DFT results

## Cu in Fm-3m, germanium substitutional (Ge(Cu)), 1 in every 27 substituted
r2SCAN meta-GGA results
a-axis length: 3.590 Å
mean dopant–neighbour distance over the 12 closest atoms: 2.558 Å
ΔV_atom/V_atom: 1.094 %

## In2Ga2STe5 in Cm, (010) surface, 4.2 Å film
PET-OMat-S (machine-learned potential) results
E_surf: 0.14 J/m2

## monoclinic InNbO4, gallium substitutional on indium (Ga(In)), 1 in every 4 substituted
vdW-DF2 results
remark: doubtful: it includes the strain energy of another functional's geometry
ΔE_sub: -0.01 eV

## Hf6PdIn2 intermetallic in P-62m, neutral hafnium on the indium site (Hf(In)), periodic cell with 27 atoms
r2SCAN meta-GGA results
density of states within about 0.4 eV of the Fermi energy: 0.832 states/eV per atom

## Nb3SiN in Cmcm, (110) surface plane, thickness t = 6.3 Å
optB88-vdW results
density of states within about 0.2 eV of the Fermi energy: 0.735 states/eV per atom

## V3Pd4 in P6/mmm
r2SCAN+SOC results
density of states within about 0.4 eV of the Fermi energy: 0.869 states/eV per atom

## ZnGaBi intermetallic in F-43m, (110) surface plane, thickness t = 9.3 Å
rev-vdW-DF2 results
remark: doubtful: it includes the strain energy of another functional's geometry
E_surf: 0.44 J/m2

## BaCoSe2O8 in C2/m
GGA-PBEsol results
remark: doubtful: the cell isn't fully relaxed
largest on-site spin moment: 2.536 μB

## CuGe2P3 in Cc, neutral Ge-on-P antisite (site 2 of 3), 36-atom cell
r2SCAN+D3(BJ)+SOC results
calculated widest DOS gap near the Fermi level E_F: 0.231 eV
calculated energy gap between occupied and unoccupied states: 0.000 eV
observed: undoped CuGe2P3 (phase not stated): band gap 0.9 eV (298 K)

## MgPtAgGa intermetallic in F-43m, (110) surface plane, thickness t = 6.7 Å
PET-OMAD-S (machine-learned potential) results
E_surf: 0.89 J/m2

## Sc6P3As2Sb in P-1, hafnium substitutional on scandium (Hf(Sc)) (next to 2 As, 3 P and 1 Sb), 1 in every 18 substituted
GGA-PBEsol results
ΔE_sub: 0.31 eV

## Ta2WMoN4 (tantalum tungsten molybdenum nitride) in P2/m, neutral molybdenum vacancy (V(Mo)), periodic cell with 32 atoms
BEEF-vdW results
density of states within about 0.4 eV of the Fermi energy: 0.337 states/eV per atom

## MgHg3Se4 (magnesium mercury selenide) in I-42m, indium substitutional on mercury (In(Hg)) (site 1 of 2), 1 in every 12 substituted
GGA-PBEsol results
ΔE_sub: -0.35 eV

## OsSi2 (osmium silicide) in Cmce, (110) surface plane, thickness t = 9.5 Å
r2SCAN meta-GGA results
E_surf: 1.68 J/m2

## Y3ZnGa2 in P-3m1, (10-10) surface, 4.3 Å film
GGA-PBEsol results
remark: doubtful
density of states within about 0.2 eV of the Fermi energy: 0.819 states/eV per atom

## Ge8SiC in Imm2, neutral carbon vacancy (V(C)), 50-site supercell, all Δμ = 0 relative to the elemental phases
r2SCAN meta-GGA results
formation enthalpy: -1.18 eV